DFT results

CuAlSe2 (110)/ZnSiAs2 (110) heterojunction by r2SCAN+rVV10 with HSE06 band edges (remark: not checked against measurements) -> valence band offset (CuAlSe2 relative to ZnSiAs2) -0.64 eV, conduction band offset (CuAlSe2 relative to ZnSiAs2) -0.02 eV
Ba0.5Pb0.5Sn0.5Ti0.5O3/SrZrO3 interface, coherently strained to (001)-oriented Ba0.5Pb0.5Sn0.5Ti0.5O3 by a dielectric-dependent hybrid + spin-orbit coupling -> valence band offset (Ba0.5Pb0.5Sn0.5Ti0.5O3 relative to SrZrO3) 0.675 eV, theoretical band gap Eg of Ba0.5Pb0.5Sn0.5Ti0.5O3 4.089 eV, theoretical band gap Eg of SrZrO3 5.877 eV
HfSn on top of 4H-SiC (000-1) by r2SCAN with HSE06 band edges (remark: this method failed its lab check) -> ΦBn 1.19 eV, ΦBp 1.94 eV
Lu2Sn2O7 (110)/CuAlS2 (110) heterojunction by r2SCAN+rVV10 with HSE06 band edges -> valence band offset (Lu2Sn2O7 relative to CuAlS2) -2.10 eV, conduction band offset (Lu2Sn2O7 relative to CuAlS2) -0.78 eV
PdSe2 monolayer on a Re (10-10) electrode by r2SCAN+rVV10 with HSE06 band edges (remark: the sheet didn't stay whole; this method failed a lab check: a barrier's change between two contacts, against spectra) -> ΦBn 1.288 eV, ΦBp 0.957 eV
Zr3Te (100)/Ga2AsP (100) [zincblende (110)] Schottky contact by r2SCAN+rVV10 with HSE06 band edges (remark: this method failed a lab check: a barrier's change between two metals on one substrate) -> ΦBn 0.86 eV, ΦBp 0.90 eV
In0.25Ga0.75As0.375Sb0.625/InAs interface, coherently strained to (001)-oriented InAs by HSE06 + spin-orbit coupling -> conduction band offset (InAs relative to In0.25Ga0.75As0.375Sb0.625) -0.454 eV, valence band offset (In0.25Ga0.75As0.375Sb0.625 relative to InAs) 0.440 eV, theoretical band gap Eg of In0.25Ga0.75As0.375Sb0.625 0.313 eV, theoretical band gap Eg of InAs 0.300 eV
Mo on top of AlGaN2 (000-1) by DFT (r2SCAN) -> interface energy E_int 2.01 J m-2
SiC (110) [F-43m]/cubic ZnS (110) interface by r2SCAN+rVV10 -> separation work 1.60 J m-2, shortest interatomic distance across the interface 1.87 Å, interface dipole (ID) 0.37 eV
Pt in place of Ti at the interface of TiN(001) on InP(001), 0.72×10¹⁴ per cm² by DFT (r2SCAN) (remark: the Fermi level reaches a band edge; an idealized interface; this method failed its lab check on Si and Ge) -> dopant-induced shift of the electron Schottky barrier -0.13 eV
amorphous ZrO2 on GaAs by r2SCAN with hybrid band edges (remark: a learned potential made the glass; this method failed its lab check) -> CBO (barrier for electrons) 1.472 eV, VBO (barrier for holes) 2.744 eV
Fm-3m Co2FeAl(100) on P4/nmm NdSF(001) by r2SCAN+rVV10 -> shortest interatomic distance across the interface 2.29 Å, interface dipole (ID) -0.61 eV